WC run on Ti5Pt5Ge2Si3 in Imm2 (remark: doubtful: it includes the strain energy of another functional's geometry) finished: energy of formation = -0.93 eV per atom
optPBE-vdW run on trigonal TiPt₃Te₈ in P3̄m1, no. 164, neutral Te monovacancy (V_Te) (site 1 of 4), 36-atom host supercell, chemical potentials taken from the elemental phases (remark: doubtful: it includes the strain energy of another functional's geometry) finished: defect formation energy = 1.26 eV
r²SCAN run on BaMnFeAs2 in I-4m2, neutral Fe vacancy, 25-atom cell (remark: doubtful) finished: density of states within about 0.4 eV of the Fermi level = 0.585 states/eV per atom, spin polarisation near the Fermi level = 0.04 %, net spin moment of the cell = 31.11 μB
LDA run on SnSi4C3Ge2 in P3m1, P substituting for C (next to 1 Si), 1 in 9 (remark: doubtful: it includes the strain energy of another functional's geometry) finished: substitution energy = 0.50 eV
vdW-DF-C09 run on tetragonal MoMn₂Al in P4/mmm, no. 123 finished: net moment = 0.13 μB per atom
r²SCAN run on monoclinic MnCoPt₂Ni₂ in P2/m, no. 10 finished: net moment = 1.34 μB per atom
LDA run on tetragonal CaSiN₂ in I4̄2d, no. 122, neutral Ca monovacancy (V_Ca), 64-atom simulation cell finished: net spin moment of the cell = 1.995 μB, largest spin moment on one atom = 0.160 μB
r²SCAN run on trigonal Sc₃HfC₂S₂ (112̄0) surface in P3m1, no. 156, 6.8 Å thick film finished: mean distance to the nearest neighbour = 2.253 Å, distance between the film's outermost nuclei = 5.698 Å, shortest distance between two atoms = 2.111 Å